Computed values

Calculations on C18H15AgN4O4 (P-1) with r2SCAN+rVV10 yield a formation energy of -0.21 eV/atom.

Calculations on NaBi2NbO6 (P21/c) with r2SCAN yield an energy above hull of 37 meV/atom, a cohesive energy of 4.89 eV/atom, a density of 7.60 g/cm³ and a formation energy with spin-orbit coupling of -1.882 eV/atom.

With r2SCAN, we obtain for Fe6 Ga6 Lu1 (#71) an electrons per atom (filled shells, Ga 4s) of 1.2, a band centre from the Fermi level (filled shells, Ga 4s) of -6.71 eV, an electrons per atom (filled shells, Ga 4p) of 2.3 and a band centre from the Fermi level (filled shells, Ga 4p) of -3.58 eV.

With r2SCAN, we obtain for Au1 Eu3 O6 (#2) an elastic constant (C11) of 208 GPa, an elastic constant (C12) of 96.5 GPa, an elastic constant (C13) of 111 GPa, an elastic constant (C22) of 289 GPa, an elastic constant (C23) of 77.1 GPa and an elastic constant (C33) of 155 GPa.

With r2SCAN+U, we obtain for Cs1 F6 Ni1 Pb1 (#149) a net magnetic moment of 0.00 μB/atom.

With r2SCAN+U, we obtain for Fe4 O8 Sr1 (#2) a mean Bader basin volume (Sr) of 19.5 Å³, a mean Bader basin volume (Fe) of 7.3 Å³ and a mean Bader basin volume (O) of 14.9 Å³.

With r2SCAN, we obtain for In3 Mg1 Pt2 Sr2 (#8) an absorption of a small sphere in water (400 to 700 nm) of 19 μm²/μm³ and an absorption of a small sphere in water (700 to 1350 nm) of 6.5 μm²/μm³.

With r2SCAN, we obtain for Ca7 Ga3 N2 (#65) a unscreened plasma energy of free electrons of 3.05 eV, a least unscreened plasma energy over polarisations of 2.25 eV, a lowest plasmon of 11.24 eV, a sunlight absorbed by an opaque piece of 60 %, a daylight through a 10 nm film of 40 % and a width of hyperbolic range of 0.04 eV.